Cs4Pd2Te3Se in Pm
functional: MACE-MPA-0 (machine-learned potential)
remark: doubtful: the cell and its end members may not have kept one structure
E_mix (ref. Cs2PdTe2 and Cs2PdSe2, both Pbam): 8.927 meV per atom